## H-transfer step from adsorbed CHCHCHCCHO to the Ir(111) surface, CHCHCHCCHO* → CCHCHCCHO* + H*
harmonic transition-state theory on optB88-vdW//rev-vdW-DF2 results
remark: the same calculation in rev-vdW-DF2 missed its lab check on barriers
log10 k_fwd (s⁻¹) at 200 °C: 8.1
log10 k_fwd (s⁻¹) at 300 °C: 9.1
log10 k_fwd (s⁻¹) at 400 °C: 9.8
log10 of the reverse rate constant in s⁻¹ at 300 °C, per site at unit coverages: 8.4

## cleavage of adsorbed SiBr into coadsorbed Br and Si on an Mo(110) surface with a preexisting Si coverage of 14.3 nm⁻², surface cell area 1.12 nm²
r2SCAN+rVV10//rev-vdW-DF2 results
remark: the same calculation in rev-vdW-DF2 missed its lab check on clean surfaces' barriers; the surface itself rearranges; a lower path, on which other bonds change too, may exist; the clean surface's value is doubtful
TS energy shift, covered minus clean surface, gas-referenced: 1.93 eV

## iron–tin neutral-atom pair in isolation, lowest-energy electronic solution found, vs. two non-interacting atoms
scalar-relativistic Hartree-Fock results
remark: not checked against measurements
interaction energy at a separation of 0.3 Å: 8243.4 eV
interaction energy at a separation of 0.35 Å: 5561.8 eV
interaction energy at a separation of 0.4 Å: 3885.3 eV
interaction energy at a separation of 0.45 Å: 2809.3 eV
interaction energy at a separation of 0.5 Å: 2049.3 eV
interaction energy at a separation of 0.6 Å: 1090.8 eV

## amorphous InGaZnO4, Ga atom (bonded to 4 O; 3.23 Å from the defect) at interstitial H (charge -1; as H on metal; nearest metals Zn at 1.7 Å, Ga at 1.7 Å, Zn at 2.7 Å, Ga at 3.2 Å and Ga at 3.2 Å)
LAK on r2SCAN geometries results
remark: such values missed their lab check; a learned potential made the glass; usually not the lowest form at this charge; the sign means little, as η is near 1
NQCC C_Q for Ga-71: 11.0 MHz

## (0001) surface of β-Si3N4 with NH2 and NH coverages of 6.0 and 6.0 nm⁻², C atom (in C8H10O2Ru; bonded to O and Ru; one of 2 alike) of the adsorbed product of the step Ru(dmbd)(CO)3 → Ru(dmbd)(CO)2* + CO (dmbd = 2,3-dimethylbutadiene), adsorption density 0.67 nm⁻²
r2SCAN ΔSCF on r2SCAN+rVV10 geometries results
remark: its lab check passed, but had no case like this; the product may have lower forms
C 1s core-level binding energy (CLBE, from the surface's pre-adsorption vacuum level, aligned to one measured peak): 290.45 eV

## amorphous SiO2 with 4.1 OH/nm², reaction [C5H13O2Si]* + Mo(cht)(CO)3 → [C5H13O2Si]Mo(cht)(CO)2* + CO (Mo(cht)(CO)3 = tricarbonyl(cycloheptatriene)molybdenum) at a full inhibitor layer of trimethoxy(propyl)silane (bound by Si(nPr)(OMe)3 + H* → SiC5H13O2* + CH4O; 2.8 per nm²), 1.45 nm² supercell, gas pressure 10 Pa
transition-state theory on optB88-vdW//r2SCAN+rVV10 results
remark: not checked against measurements; an unconfirmed saddle; one patch of a glass that a learned potential made; the slab has a lower form; with estimated vibrations
Arrhenius activation energy Ea with the adsorbed state as initial state, T = 250 °C: 1.80 eV
log10 of the surface reaction rate constant relative to the adsorbed state, k in s⁻¹, T = 250 °C: -4.7
log10(k_−1/s⁻¹) for the reverse step at 250 °C: 11.7
base-10 logarithm of the reactive sticking coefficient, 250 °C: -16.2

## amorphous SiOCN with 11 at.% H (Si40O40N18C10H14 model), one NO molecule
transition-state theory on PBE0-D3(BJ) on r2SCAN+rVV10 geometries results
remark: not checked against measurements; the glass is a bond-switching model; the search can miss sites where the gas takes an electron or reacts; uncertain by an order of magnitude or more; a real film may be far more permeable; in some cells the top is approximate, as no saddle converged, or the gas only turns or shifts at the saddle
log10 of the permeability coefficient in mol/(m·s·Pa) at infinite dilution and 200 °C, median over 5 simulation cells: -21.5
log10 of the permeability coefficient in mol/(m·s·Pa) at infinite dilution and 400 °C, median over 5 simulation cells: -19.6

## AlCl3 adsorbed on fluorinated hexagonal La2O3(0001), with 15.0 F per nm², coverage 0.83 × 10¹⁴ cm⁻², molecular state
HSE06-D3//r2SCAN+rVV10 results
remark: not checked against measurements; one of several forms of this termination; counts from the monomer, though the vapour can be largely dimers; the surface is metastable, as it has a lower form; a bond of the surface opens
adsorption energy, negative when adsorption is favourable: -2.66 eV

## SiI3OCH(CH2N(CH3)2)(CH3)_ad → dmap_ad + SiI3_ad at the (111) surface of NiSi2 (Si-terminated), dmap: 1-dimethylamino-2-propoxide
optB88-vdW//rev-vdW-DF2 results
remark: the same calculation in rev-vdW-DF2 missed its lab check; only an estimate, as no saddle converged
intrinsic activation energy of the surface step, from the adsorbed reactant: 0.12 eV
Ea,app (from the gas-phase reactant): -1.42 eV

## amorphous HfO2 with 6.7 OH per nm², reaction O-H* + Hf(NMe2)4 → O-Hf(NMe2)3* + HNMe2 (Hf(NMe2)4 = tetrakis(dimethylamido)hafnium) at a full inhibitor layer of chlorotrimethylsilane (bound by SiMe3Cl + H* → SiC3H9* + HCl; 2.5 per nm²), 1.19 nm² cell, gas at 10 Pa
transition-state theory on r2SCAN+rVV10 results
remark: not checked against measurements; a surface atom is drawn up, over an unknown barrier; from a constrained structure, not a true saddle; one patch of a glass that a learned potential made; the true top may be higher; with estimated vibrations
Arrhenius activation energy Ea with the adsorbed state as initial state, T = 250 °C: 1.65 eV
log10 of the pre-exponential factor for the reaction from the adsorbed state in s⁻¹ at 250 °C: 9.9
log10 of the surface reaction rate constant relative to the adsorbed state, k in s⁻¹, T = 250 °C: -6.0
log10(k_−1/s⁻¹) for the reverse step at 250 °C: 3.9
base-10 logarithm of the reactive sticking coefficient, 250 °C: -17.5

## reaction Ru(acac)2(CO)2* + H* → Ru(acac)(CO)2* + Hacac* on Ru(10-15), Hacac: acetylacetone (enol), acac: acetylacetonate
RPBE//rev-vdW-DF2 results
remark: this method puts whole depositions too far uphill
reaction energy with each species adsorbed separately: -2.42 eV

## Si(111) terminated with one H per outermost Si atom, etch step (*Si)2SiCl2 + Cl2(g) → (*Si)SiCl3 + *SiCl (Cl2 breaking the Si-Si back bond; once the site has reacted with 1 HCl), 1.15 nm² surface cell
r2SCAN+rVV10 results
remark: not checked against measurements
adsorption energy before reaction (negative if bound): -0.24 eV
best-site reaction energy, ΔEr, with the separated reactants as the zero of energy: -2.08 eV

## 4H-SiC, arsenic-carbon pair (As_Si–C_Si), 4H polytype, charge +1, C1 symmetry, local vibrational mode: the highest of 6 found about its light atoms, mostly of atoms other than the defect's C, in a phonon gap
PBEsol at r2SCAN's lattice results
remark: its lab check passed, but had no case like this; the defect has a further local mode, which wasn't calculated
harmonic vibrational wavenumber: 712 1/cm

## gaseous TaO2F⁺, doublet, cation of: fluorodioxotantalum
ωB97X-D3(BJ) results
shortest central atom–ligand distance d(Ta–O): 1.687 Å
max. central atom-ligand distance d(Ta-O): 1.838 Å
R_Ta–F: 1.830 Å
smallest fluorine–tantalum–oxygen angle: 107 deg
largest fluorine–tantalum–oxygen bond angle: 108 deg
∠O–Ta–O: 97 deg

## zinc-blende BAs, substitutional molybdenum impurity at the boron site (Mo_B), q = +1, S = 2/2, without phonon–carrier scattering, n_def = 1×10²⁰ cm⁻³
HSE06 (partly with r2SCAN force constants) + T-matrix and Boltzmann transport results
remark: the same calculation in r2SCAN missed its lab check on dopants that give free carriers; leaves out scattering by the defect's spin or reorientation; from a small supercell, whose images affect the defect strongly
lattice contribution to thermal conductivity at 300 K including boundary scattering with Lb = 20 nm: 17.4 W/mK
lattice contribution to thermal conductivity at 300 K including boundary scattering with Lb = 100 nm: 40.9 W/mK
lattice contribution to thermal conductivity at 300 K including boundary scattering with Lb = 1000 nm: 68.7 W/mK

## amorphous In-Ga-Zn oxide (In:Ga:Zn = 4:1:1), In atom (neighbours O at 2.15, 2.15, 2.16, 2.18, 2.20 and 2.25 Å; nearest metal Ga at 3.14 Å; 2.71 Å from the defect) at interstitial H (charge +1; as a hydroxyl; nearest metals Zn at 2.2 Å, Zn at 2.3 Å, In at 2.7 Å, In at 2.7 Å and In at 2.8 Å)
LAK on r2SCAN geometries results
remark: such values missed their lab check, which had only other elements; a learned potential made the glass; includes a lasting rearrangement of the glass
¹¹⁵In quadrupolar coupling constant C_Q: 85 MHz
ηQ: 0.54

## aqueous-phase reaction between H2O and Hf(OH)3(NHHf(OH)3) producing Hf(OH)3(NH2) and Hf(OH)4, undissociated species, c = 1 mol/L, pure H2O as implicit solvent only
LC-ωPBE-D3(BJ)/SMD//B3LYP-D4 results
remark: checked against only a few measurements
reaction Gibbs energy ΔrG at 25 °C: -58.7 kJ mol⁻¹

## an O vacancy near the interface of Si4O5N2 on Si(001), 0.3 Å into the amorphous Si4O5N2 from interface 1, total charge 0, reaction: Si-Si + NH3 → Si-NH2 + H-Si
HSE06 results
remark: one path at one site in one model; an end point may not be fully relaxed; more than one step, with one saddle converged; the path dips below its start; not checked against measurements
barrier for the forward reaction: 2.07 eV

## a-SiO2/a-InGaZnO4 stack (model 2), O atom (bonded to 2 Ga at 1.93 to 1.99 Å and 2 Zn at 2.11 Å; 3.9 Å from the defect's centre; 3.9 Å into the amorphous InGaZnO4 from the interface) at N on O's site with added H (charge 0; 0.6 Å into the amorphous InGaZnO4 from the interface) in a stack
r2SCAN ΔSCF on HSE06 geometries results
remark: atoms' shifts narrowly missed their lab check; one small model of the interface
O 1s binding energy shift relative to the average inside the defect-free amorphous InGaZnO4: 0.66 eV

## (0001)-oriented wurtzite Ga0.67Sc0.33N between short-circuited nitrogen-terminated TiN(111) electrodes, 8 cation layers, cation-ordered alloy with the minority species in zigzag chains, rocksalt-structured TiN strained into lattice match with the film, sharp-interface monodomain model, layers indexed from the interface at the tail of P
r2SCAN+rVV10 results
remark: not checked against measurements
layer-resolved density of states at EF for cation layer 7: 0.0020 per eV per cation
layer-resolved density of states at EF for cation layer 8: 0.0083 per eV per cation

## NH2/H-terminated GaN(10-10) (one NH2 on each surface Ga, one H on each surface N), band of the Ga-N stretch of NH2 bonded to Ga (mixed with the antisymmetric Ga-N stretch of NH bonded to three Ga; skeletal bend at NH bonded to three Ga; 6 modes per cell), cell area 1.0 nm²
r2SCAN+rVV10 results
lowest harmonic frequency in the band: 585 1/cm
maximum harmonic wavenumber among the band's modes: 616 1/cm

## amorphous In-Ga-Zn oxide (In:Ga:Zn = 5:1:6), O atom (of a hydroxyl; neighbours Zn at 2.09 Å (which has 5 O), In at 2.13 Å (6 O); H at 0.978 Å; 0.98 Å from the defect) at interstitial H (charge -1; as a hydroxyl; nearest metals In at 2.5 Å, In at 2.6 Å, Zn at 2.6 Å, Zn at 2.7 Å and In at 2.9 Å)
HSE06 on r2SCAN geometries results
remark: such values missed their lab check; a learned potential made the glass; it may ionize in a larger cell; metals trap two of the electrons, and in HSE06 such forms are almost never as stable as charge +1; includes a lasting rearrangement of the glass
¹⁷O quadrupole coupling constant (C_Q): 6.22 MHz
ηQ: 0.55

## H3O⁺-assisted cleavage of the Si–N bond by HF in water for the Si(OH)3-NHCH3 cluster model of SiCN, 3 additional explicit water molecules, 1 M preassociated etchant, associative pathway
PBE0-D3(BJ)/SMD//B3LYP-D4 results
remark: this method missed its lab check; ωB97M-V's Si-N barriers are far below those from measured etch rates
Gibbs energy of activation at 25 °C taken as the largest increase from the reactants or any preceding minimum: 38.5 kJ mol⁻¹
log10 of the pseudo-first-order Eyring rate constant per bond in s⁻¹ at 25 °C and 1 mol/L preassociated etchant: 6.0

## Al1 Ru1 (space group Pm-3m), isolated [100] nanowire with a diameter of 0.95 nm, made, 16-atom Al8Ru8 repeat unit, axial transport at 300 K
RPBE on rescaled r2SCAN geometries results
remark: not checked against measurements; functionals differ widely on its moments
conductance in the ballistic limit (Fermi energy shifted by -0.2 eV): 13.2 G₀
conductance in the ballistic limit (Fermi energy shifted by -0.1 eV): 12.4 G₀
conductance in the ballistic limit (Fermi energy shifted by +0.1 eV): 12.6 G₀
conductance in the ballistic limit (Fermi energy shifted by +0.2 eV): 10.7 G₀

## molybdenum–lanthanum neutral-atom pair in isolation, lowest state found, impact parameter b = 0, vs. Ecm
scalar-relativistic ωB97M-V results
remark: not checked against measurements
classical turning point at 1000 eV: 0.711 Å
classical turning point at 3000 eV: 0.513 Å

## interface between SiO2 and Si(001), Si dangling bond (backed by three Si, a model of the Pb1 centre) with added S near the interface, Si side of interface 2, d = 0.7 Å
TASK results
remark: one site in one model; a lower structure may be missing; the passivant also bonds to other atoms; the same calculation in HSE06 missed its lab check
defect level (0/-1) above EV of silicon: 0.34 eV

## 5-layer stack of BN in Ab Bc Ca Bc Ca stacking, site letters run upward through the stack, cations lowercase and anions uppercase
LDA results
remark: not checked against measurements
perpendicular separation of neighbouring atomic planes across the gap between layers 1 and 2 from the bottom: 3.228 Å
perpendicular separation of neighbouring atomic planes across the gap between layers 2 and 3 from the bottom: 3.232 Å
perpendicular separation of neighbouring atomic planes across the gap between layers 3 and 4 from the bottom: 3.228 Å
perpendicular separation of neighbouring atomic planes across the gap between layers 4 and 5 from the bottom: 3.224 Å

## Ca1 Si1 (space group Cmcm), single Ca self-diffusion hop by the vacancy mechanism, hop length 3.9 Å, hop vector (0, 0, -1) in units of the lattice vectors a, b, c
RPBE results
remark: not checked against measurements
energy barrier Eb: 1.59 eV

## gas-phase reaction ScCl2(SH) → ScCl2 + SH
PBE0-D3(BJ) results
remark: not checked against measurements
ΔH_diss(298 K) of the bond: 376.8 kJ mol⁻¹
entropy change of the reaction at 298 K and 1 bar: 139 J/(mol K)

## Al1 C1 Ti2 (space group P6_3/mmc), bound O–vacancy pair, with the vacancy on the Ti site,, O–Ti coordination number 3, V_Ti rearranged to V_Al + Al_Ti, vacancy E_f included, references: H2O (giving off H2) for O, the pure element for Ti
RPBE on rescaled r2SCAN geometries results
remark: not checked against measurements
solution energy without ZPE correction: 2.59 eV
ZPE-corrected solution energy (ZPE from r2SCAN): 2.37 eV

## gas-phase reaction Al(CH3)3 + Si(OCH3)(OSiH3)3 → Al(CH3O)(CH3)2 + Si(CH3)(OSiH3)3, second reactant: a molecular model of a methoxy group; surface modeled: silica
ωB97M-V//ωB97X-D3(BJ) results
Eckart tunneling correction factor for the highest transition state at 100 °C: 1
Eckart tunneling correction factor for the highest transition state at 200 °C: 1
Eckart tunneling correction factor for the highest transition state at 300 °C: 1
Eckart tunneling correction factor for the highest transition state at 400 °C: 1

## W(110) (clean surface), O atom (in Cl3MoO; bonded to Mo, and to W of the surface) of the adsorbed product of the step MoOCl4 → MoOCl3* + Cl*, adsorption density 0.88 nm⁻²
PBEsol ΔSCF on r2SCAN+rVV10 geometries results
remark: not checked against measurements; not fully relaxed in its magnetic state; the product may have lower forms
O 1s XPS chemical shift referenced to O bonded to Mo in the free MoOCl4 molecule after addition of the adsorbate-free surface's work function: -4.01 eV